Calculated properties

monoclinic hafnia, point defect N_O, charge 0, spin 1/2, on the O site with 3 Hf at a mean 2.08 Å, about C1 symmetry, nucleus: Hf with 6 O at 2.05 to 2.27 Å and 1 N at 2.11 Å, 2.11 Å from the atom with the most spin | PBEsol on HSE06 geometries (remark: this charge is never the stable one; the isotropic part lacks core polarization) | A_iso(¹⁷⁷Hf): -18.9 MHz | axial hyperfine constant b of hafnium-177 with A∥ = a + 2b: 1.48 MHz